Computed values

| formula | case | theory | remark | activation energy for reaction out of the adsorbed state from the Arrhenius equation at 400 °C [eV] | base-10 logarithm of the unimolecular rate constant from the adsorbed state in s⁻¹ at 400 °C | log k_b (base 10, backward reaction, s⁻¹) at 400 °C | E_a for desorption of the gaseous product (Arrhenius, 400 °C) [eV] | log10 of the desorption rate constant of the gaseous product in s⁻¹ at 400 °C | log10 of the reaction probability at 400 °C |
|---|---|---|---|---|---|---|---|---|---|
| amorphous SiO2 with 4.1×10¹⁴ OH/cm² | reaction O-H* + MoO2Cl2 → O-MoO2Cl* + HCl at a full inhibitor layer of trimethoxy(phenyl)silane (bound by SiPh(OMe)3 + H* → SiC8H11O2* + CH4O; 2.1 per nm²), less one molecule per cell,, 1.45 nm² surface unit cell, gas-phase pressure of 10 Pa | transition-state theory on rev-vdW-DF2//r2SCAN+rVV10 | not checked against measurements; one patch of a glass that a learned potential made; the reference layer relaxed to a lower form; the slab has a lower form; with estimated vibrations | 0.80 | 7.2 | 10.9 | 0.31 | 13.1 | -4.7 |